orthorhombic Cr2Ru3Rh3Zn4 (Pmmm, no. 47) (periodic 1/1 multilayer) was studied in DFT-PBEsol, where its formation energy from the elements equals -0.09 eV atom⁻¹.
Within rMS-RPBEl, α-iron disilicide is found to have a formation energy from the elements of -0.35 eV atom⁻¹. Experiment gives it a formation enthalpy of -77.8 kJ/mol (tetragonal).
Within DFT-r2SCAN, trigonal HfRh2AsP (P3m1, no. 156) (periodic 3/3 multilayer) is found to have a formation energy from the elements of -0.88 eV atom⁻¹.
Within WC, NbMnNi2 (I4/mmm) (remark: doubtful: it includes the strain energy of another functional's geometry) is found to have a formation energy from the elements of -0.17 eV atom⁻¹.
Within MACE-MPA-0 (machine-learned potential), hexagonal MnCoSi (P63/mmc, no. 194) is found to have a formation energy from the elements of -0.45 eV atom⁻¹.
monoclinic Ni2GaSnAl (P2/m, no. 10) (periodic 1/1 multilayer) was studied in DFT (LDA) (remark: doubtful: it includes the strain energy of another functional's geometry), where its formation energy from the elements equals -0.43 eV atom⁻¹.
monoclinic CoPdSi2 (P21/m, no. 11) (periodic 1/1 multilayer) was studied in DFT-PBEsol, where its formation energy from the elements equals -0.63 eV atom⁻¹.
Within DFT (LDA), orthorhombic Al2NbVO8 (Pmma, no. 51) (periodic 2/2 multilayer) (remark: doubtful: it includes the strain energy of another functional's geometry) is found to have a formation energy from the elements of -2.92 eV atom⁻¹.
Within DFT-PBEsol, orthorhombic Fe2CoNi2Ir7 (Cmm2, no. 35) (periodic 2/2 multilayer) is found to have a formation energy from the elements of 0.00 eV atom⁻¹.
tetragonal CrRh5 (P4/mmm, no. 123) was studied in DFT-r2SCAN, where its formation energy from the elements equals 0.01 eV atom⁻¹.
NbAu4Ag (P4/mmm) was studied in DFT-HSE06 (remark: doubtful: it includes the strain energy of another functional's geometry), where its formation energy from the elements equals -0.08 eV atom⁻¹.
Within DFT-HSE06, orthorhombic Ca2Al2Ga2SnGe (Cmmm, no. 65) (periodic 1/1 multilayer) (remark: doubtful: it includes the strain energy of another functional's geometry) is found to have a formation energy from the elements of -0.21 eV atom⁻¹.
monoclinic ZnCdSb2P2 (Pm, no. 6) (periodic 2/2 multilayer) was studied in DFT-HSE06 (remark: doubtful: it includes the strain energy of another functional's geometry), where its formation energy from the elements equals 0.22 eV atom⁻¹.
orthorhombic LaCuAu2 (Cmcm, no. 63) was studied in vdW-DF-C09 (remark: doubtful: it includes the strain energy of another functional's geometry), where its formation energy from the elements equals -0.43 eV atom⁻¹.
Within DFT-r2SCAN, LaBr2I (P21/m) is found to have a formation energy from the elements of -2.28 eV atom⁻¹.
Within PET-OMat-S (machine-learned potential), Y3PtZn2 (P4/mmm) is found to have a formation energy from the elements of -0.68 eV atom⁻¹.
trigonal MnCdSe2 (P-3m1, no. 164) (periodic 1/1 multilayer) was studied in MACE-MPA-0 (machine-learned potential), where its formation energy from the elements equals -0.43 eV atom⁻¹.
tetragonal AlGaTe2 (P4/nmm, no. 129) (periodic 2/2 multilayer) was studied in DFT-r2SCAN, where its formation energy from the elements equals -0.24 eV atom⁻¹.
orthorhombic LuScNi2Al4 (Amm2, no. 38) (periodic 1/1 multilayer) was studied in DFT-r2SCAN, where its formation energy from the elements equals -0.69 eV atom⁻¹.
Within DFT-PBEsol, orthorhombic Pt4CuAl3 (Pmmm, no. 47) is found to have a formation energy from the elements of -0.84 eV atom⁻¹.
tetragonal Ba2ZrNbO6 (P4/mmm, no. 123) (periodic 1/1 multilayer) was studied in SCAN+rVV10, where its formation energy from the elements equals -3.47 eV atom⁻¹.
Within DFT-r2SCAN, SrMg2AsP (Cmme) (2 + 2 superlattice) is found to have a formation energy from the elements of -1.02 eV atom⁻¹.
Ba2H2O2BrCl (P3m1) (2 + 2 superlattice) was studied in DFT-HSE06, where its formation energy from the elements equals -2.21 eV atom⁻¹.
Within SevenNet-0 (machine-learned potential), B2 PdAl (Pm-3m) is found to have a formation energy from the elements of -0.89 eV atom⁻¹. In the lab, PdAl (phase not stated) shows a formation enthalpy of -180 kJ/mol.